DFT results

At the GGA-PBEsol level, Fe2Pt [P-3m1] shows a ρ of 13.19 g/cm^3, a nearest-neighbor distance averaged over all atoms of 2.518 Å, a lattice parameter a of 4.172 Å, a unit cell dimension c of 5.126 Å and a Pt-site bond length averaged over the 14 nearest neighbours of 2.730 Å.

According to GGA-PBEsol, Sr2RhCdN [P4/mmm] has a ρ of 6.066 g/cm^3, a nearest-neighbor distance averaged over all atoms of 2.500 Å, a lattice parameter a of 5.402 Å, a unit cell dimension c of 3.796 Å and a Cd-site bond length averaged over the 8 nearest neighbours of 3.301 Å.

According to GGA-PBEsol, Ni3Ga [I4/mmm] has a ρ of 9.221 g/cm^3, a nearest-neighbor distance averaged over all atoms of 2.472 Å, a lattice parameter a of 3.632 Å, a unit cell dimension c of 6.710 Å and a Ni-site bond length averaged over the 14 nearest neighbours of 2.626 Å.

According to r²SCAN, WCo4Ti5 [P4/mmm] (remark: doubtful: the cells may be in different spin or electronic states, so their differences needn't come from the stated change) has a ρ of 8.086 g/cm^3, a nearest-neighbor distance averaged over all atoms of 2.582 Å, a unit cell dimension c of 14.73 Å and a W-site bond length averaged over the 14 nearest neighbours of 2.845 Å.

According to GGA-PBEsol, C4H14Br2CoN2O6 [P21/c] has a ρ of 2.162 g/cm^3, a nearest-neighbor distance averaged over all atoms of 1.184 Å, a lattice parameter a of 9.675 Å, a unit cell dimension b of 6.962 Å, a unit cell dimension c of 11.18 Å and a conventional unit cell angle β of 124.3 degrees.

At the r²SCAN level, PtAlO₄ [P-42₁m, #113] shows a ρ of 8.019 g/cm^3 and a nearest-neighbor distance averaged over all atoms of 1.895 Å.

At the r²SCAN level, ordered In₄PbAs₀.₅P₁.₅ [Pm, #6] shows a ρ of 7.082 g/cm^3, a nearest-neighbor distance averaged over all atoms of 2.802 Å, a lattice parameter a of 6.866 Å, a unit cell dimension b of 3.968 Å, a unit cell dimension c of 13.11 Å and a conventional unit cell angle β of 99.89 degrees.

According to r²SCAN, hcp Sn [P6₃/mmc, #194] has a ρ of 7.323 g/cm^3, a nearest-neighbor distance averaged over all atoms of 3.346 Å, a lattice parameter a of 3.382 Å, a unit cell dimension c of 5.434 Å and a minimum distance from Sn to any other atom of 3.346 Å. In experiments on Sn (phase not stated), the density is 7.3 g/cm³ (293 K, higher of two allotrope values).

At the GGA-PBEsol level, La₂Pt₂Ag [Cmmm, #65] shows a ρ of 10.76 g/cm^3, a nearest-neighbor distance averaged over all atoms of 2.819 Å, a lattice parameter a of 4.236 Å, a unit cell dimension b of 14.67 Å, a unit cell dimension c of 3.853 Å and a Pt-site bond length averaged over the 9 nearest neighbours of 2.967 Å.

According to r²SCAN, CaRhCl₆ [R-3, #148] has a ρ of 3.090 g/cm^3, a nearest-neighbor distance averaged over all atoms of 2.380 Å, a lattice parameter a of 6.240 Å, a unit cell dimension c of 17.00 Å and a Cl-site bond distance averaged over the first neighbor shell of 2.324 Å.

According to HSE, Ba₃Sr₂ZnO₆ [C2, #5] has a ρ of 5.662 g/cm^3, a nearest-neighbor distance averaged over all atoms of 2.350 Å, a lattice parameter a of 6.370 Å, a unit cell dimension b of 11.45 Å, a unit cell dimension c of 6.274 Å and a conventional unit cell angle β of 106.4 degrees.

At the GGA-PBEsol level, HgBr₃ [C2, #5] shows a ρ of 5.134 g/cm^3, a nearest-neighbor distance averaged over all atoms of 2.598 Å, a lattice parameter a of 12.10 Å, a unit cell dimension b of 6.287 Å, a unit cell dimension c of 8.903 Å and a conventional unit cell angle β of 122.7 degrees.

According to GGA-PBEsol, ordered K₀.₅Na₀.₅NbSe₃ [Cmm2, #35] has a ρ of 4.711 g/cm^3, a nearest-neighbor distance averaged over all atoms of 2.602 Å, a lattice parameter a of 9.126 Å, a unit cell dimension b of 9.205 Å, a unit cell dimension c of 6.057 Å and a Se-site bond distance averaged over the first neighbor shell of 2.636 Å.

At the r²SCAN level, Cs₂CrF₅ [P4/mmm, #123] shows a ρ of 3.990 g/cm^3, a nearest-neighbor distance averaged over all atoms of 2.208 Å, a lattice parameter a of 6.602 Å, a unit cell dimension c of 3.942 Å and a Cr-site bond length averaged over the 6 nearest neighbours of 1.927 Å.

At the r²SCAN level, Ga₂Al₄As₃Bi₃ [P3m1, #156] shows a ρ of 5.567 g/cm^3, a nearest-neighbor distance averaged over all atoms of 2.557 Å, a lattice parameter a of 4.255 Å, a unit cell dimension c of 20.91 Å and a Bi-site bond length averaged over the 4 nearest neighbours of 2.689 Å.

According to r²SCAN, Mg₃VIr₄ [R-3m, #166] has a ρ of 12.92 g/cm^3, a nearest-neighbor distance averaged over all atoms of 2.595 Å, a lattice parameter a of 4.336 Å and an Ir-site bond length averaged over the 14 nearest neighbours of 2.829 Å.

At the r²SCAN level, MnNi₃Al₂ [P-3m1, #164] shows a ρ of 6.633 g/cm^3, a nearest-neighbor distance averaged over all atoms of 2.479 Å, a lattice parameter a of 4.067 Å, a unit cell dimension c of 9.964 Å and a Ni-site bond length averaged over the 8 nearest neighbours of 2.491 Å.

At the r²SCAN level, Sr3Au2Zn2As4 [P-3m1] shows a ρ of 6.836 g/cm^3, a nearest-neighbor distance averaged over all atoms of 2.736 Å, a lattice parameter a of 4.403 Å, a unit cell dimension c of 15.73 Å and an Au-site bond length averaged over the 3 nearest neighbours of 2.542 Å.

According to r²SCAN, Ti₆AgSe₈ [R-3, #148] has a ρ of 5.164 g/cm^3, a nearest-neighbor distance averaged over all atoms of 2.523 Å, a lattice parameter a of 10.10 Å, a unit cell dimension c of 11.22 Å and a Ti-site bond length averaged over the 9 nearest neighbours of 2.798 Å.

At the HSE level, Pb₄ZnSe₅ [R-3m, #166] shows a ρ of 7.920 g/cm^3, a nearest-neighbor distance averaged over all atoms of 2.974 Å, a lattice parameter a of 4.232 Å, a unit cell dimension c of 52.27 Å and a Zn-site bond length averaged over the 6 nearest neighbours of 2.793 Å.

According to r2SCAN+rVV10, ordered HfS₀.₄Se₁.₆ [C2/m, #12] has a ρ of 7.114 g/cm^3, a nearest-neighbor distance averaged over all atoms of 2.616 Å, a lattice parameter a of 13.97 Å, a unit cell dimension b of 3.723 Å, a unit cell dimension c of 14.27 Å and a conventional unit cell angle β of 92.14 degrees.

According to GGA-PBEsol, CeIrAl₄Sn₂ [P4/mmm, #123] has a ρ of 6.749 g/cm^3, a nearest-neighbor distance averaged over all atoms of 2.688 Å, a lattice parameter a of 4.209 Å, a unit cell dimension c of 9.413 Å and a Sn-site bond distance averaged over the first neighbor shell of 2.819 Å.

According to rev-vdW-DF2, ordered SnZnSe₀.₅Te₁.₅ [P3m1, #156] has a ρ of 4.947 g/cm^3, a nearest-neighbor distance averaged over all atoms of 2.724 Å, a lattice parameter a of 4.186 Å, a unit cell dimension c of 18.36 Å and a Zn-site bond length averaged over the 3 nearest neighbours of 2.499 Å.

At the GGA-PBEsol level, MnRh₅Ag₂ [I4/mmm, #139] (remark: not the ground state) shows a ρ of 11.60 g/cm^3, a nearest-neighbor distance averaged over all atoms of 2.623 Å, a lattice parameter a of 3.813 Å, a unit cell dimension c of 15.47 Å and an Ag-site bond length averaged over the 12 nearest neighbours of 2.790 Å.